Calculated properties

Crystal, Method, Remark, one-step enthalpic barrier at 298 K [kJ mol⁻¹]
gas-phase reaction SnH3(NHMe) → SnH4 + HN=CH2, ωB97M(2)//PBE0-D3(BJ), not checked against measurements, 276.7